DFT results

| Crystal | Space group | Case | Theory | Remark | Result |
|---|---|---|---|---|---|
| NbMo8 | I4/mmm | (110) surface, 6.7 Å film | DFT-LDA | - | workfunction 4.63 eV |
| Zr4IrPt7Ag4 | C2 | far configuration | r²SCAN | doubtful | pair binding energy (negative = bound) 0.037 eV |